* orthorhombic Cu3CdSbS5 (space group Pmn2_1, No. 31): r²SCAN+rVV10 E_form -0.38 eV/atom
* hexagonal MnOs3 (space group P6_3/mmc, No. 194): r²SCAN ρ 19.13 g cm⁻³, E_coh per atom 6.86 eV/atom, D(EF) 0.952 per eV per atom